rev-vdW-DF2//r²SCAN+rVV10 run on α-cristobalite SiO2(101) with 4.9 single silanols per nm², reaction O-Zr(NEtMe)3* → O-Zr(NEtMe)(NMeCHMe)* + HNEtMe (hydrogen transfer between ligands; following O-H* + Zr(NEtMe)4 → O-Zr(NEtMe)3* + HNEtMe; the grafted Zr is bonded to one O and one OH of the surface), 1.63 nm² cell (remark: not checked against measurements) finished: activation energy = 1.26 eV
HSE06-D3(BJ)//r²SCAN+rVV10 with a ωB97M-V cluster correction run on otherwise Cl-passivated Ge(001)-2×1 surface, reaction SiH3Cl(g) → SiH3* + Cl* (dissociative adsorption) at the two atoms of one dimer (bare Ge and bare Ge), 2.56 nm² supercell (remark: r2SCAN+rVV10 missed its lab check on barriers) finished: activation energy from the adsorbed state = 0.76 eV, apparent barrier referenced to separated reactants = -0.08 eV, reverse barrier = 1.53 eV
HSE06-D3(BJ)//r²SCAN+rVV10 run on Si(100)-2×1 fully terminated by H–Si–Si–H dimers, reaction Si-H* + La(iPrCp)3 → Si-La(iPrCp)2* + iPrCpH (ligand exchange on a hydrogen-ended surface), cell area 1.18 nm² (remark: not checked against measurements; crowded by its periodic images) finished: activation energy from the adsorbed state = 1.20 eV, E(TS) − E(separated reactants) = 0.02 eV, reverse energy barrier from the product state before desorption = 0.17 eV
r²SCAN+rVV10 run on β-phase Si3N4(0001) with mixed surface termination, 6.0 NH2 plus 6.0 NH per nm², etch step (*N)HfF3 + HCl(g) → *NH + HfClF3(g) (HCl breaking the last Hf-N back bond; once the site has reacted with 2 HF; Hf in place of the reacting Si atom; the site also has a dative bond to *NH2), 1.50 nm² supercell (remark: this method missed its lab check on barriers; a higher saddle may lie on the way) finished: activation energy from the adsorbed state = 1.74 eV, energy of the TS referenced to the separated reactants = 0.62 eV, transition-state energy relative to the adsorbed products = 2.22 eV, highest overall barrier between any state and a later state, with the desorption step counted = 2.27 eV
rev-vdW-DF2//r²SCAN+rVV10 run on Si0.5Ge0.5(100)-(2×1), with one H on each dimer atom, etch step (*Ge)(*Si)GeF2 + HF(g) + H2O(g) → (*Si)GeF3 + *GeH + H2O(g) (HF breaking the Ge-Ge back bond, with H2O as the proton's relay; once the site has reacted with 1 HF), at the Ge that starts bonded to F at 1.75, F at 1.77, Si at 2.39 and Ge at 2.42 Å, whose 2.42 Å bond breaks, 1.22 nm² cell (remark: r2SCAN+rVV10 missed its lab check on barriers; one random arrangement of the alloy) finished: activation energy from the adsorbed state = 1.72 eV, ΔE‡ measured from the separated reactants = 0.79 eV, backward activation energy Ea,b (adsorbed products as reference) = 1.07 eV
ωB97M-V//r²SCAN+rVV10 run on bare α-Al2O3(0001), reaction AlMe2* → AlMe* + Me* (further dissociation; following AlMe3 → AlMe2* + Me*; the grafted Al is bonded to three O of the surface), 1.37 nm² cell (remark: not checked against measurements) finished: activation energy = -0.03 eV, overall kinetic barrier (largest cumulative energy climb between any state and a later one) = 0.00 eV